DFT results

R3m InGaZnO4 with W substituted for 4% of the In atoms (4.9×10²⁰ cm⁻³), Ga and Zn in separate layers, periodic neutral dopants, undoped r2SCAN lattice, site symmetry 3m, no SOC
functional: r2SCAN
remark: not checked against measurements; dopant states pin the Fermi level, so the carrier count is an estimate
W d-band center (minority spin, in the conduction band) relative to the valence band maximum: 4.28 eV
lower edge of the minority-spin W d resonance in the conduction band relative to the valence band maximum: 4.02 eV
top of the minority-spin W d level in the conduction band above the valence band edge: 4.68 eV
filling fraction of the minority-spin W d level resonant with the conduction band: 0.0 %
W character of the minority-spin W d resonance in the conduction band: 51 %